{"compound": "O-site vacancy in 1:3 In:Zn amorphous oxide (cation atomic ratio)", "system": "independent structural model 7 with 153 atoms", "method": "HSE06 (relaxed in HSE06) + transition-state theory with r2SCAN prefactors", "remark": "a learned potential made the glass; not checked against measurements; corrected for the glass's own relaxation", "activation energy of the defect's diffusivity (charge +2, 100 to 400 °C) [eV]": 1.20, "log10 of the diffusivity's Arrhenius prefactor in cm²/s (charge +2, 100 to 400 °C)": -2.1}